First-principles data

Formula & Symmetry & Case & Functional & Result \\
\hline
Ta2InSe2S2 & Cm & neutral Se-on-In antisite, 35-atom cell, from the pure elements & r²SCAN & E_f 0.56 eV \\
NbVB₂ & No. 109 & - & r²SCAN & theoretical band gap 0.00 eV \\